formula, system, method, remark, result
gaseous Cr(dmp)3, dmp: 3-dimethylaminopropyl, PBE0-D3(BJ), -, "smallest Cr-C interatomic distance, central atom to ligand 2.079 Å; longest Cr–C distance from central atom to ligand 2.082 Å; smallest Cr-N interatomic distance, central atom to ligand 2.465 Å; longest Cr–N distance from central atom to ligand 2.493 Å; IAO atomic charge at the Cr center 1.12 e; QTAIM charge on the central Cr 1.40 e"
gaseous Cr(CO)5(OH2), -, PBE0-D3(BJ), a structure keeps a stray imaginary mode, "smallest Cr-C interatomic distance, central atom to ligand 1.826 Å; longest Cr–C distance from central atom to ligand 1.894 Å; interatomic distance between the central chromium atom and the oxygen atom of the ligand 2.221 Å; IAO atomic charge at the Cr center 0.37 e; QTAIM charge on the central Cr 1.19 e"
gaseous Cr(CO)6⁻, "doublet, anion of: hexacarbonylchromium", ωB97X-D3(BJ), -, min. Cr-C distance (centre to ligand) 1.831 Å; longest Cr–C distance from the central atom to a ligand 2.260 Å; smallest carbon–chromium–carbon angle 83 °; ∠(C–Cr–C)_max 176 °
gaseous Cr(CO)5(PMe3), -, PBE0-D3(BJ), -, "smallest Cr-C interatomic distance, central atom to ligand 1.853 Å; longest Cr–C distance from central atom to ligand 1.873 Å; interatomic distance between the central chromium atom and the phosphorus atom of the ligand 2.339 Å; IAO atomic charge at the Cr center 0.26 e; QTAIM charge on the central Cr 1.09 e"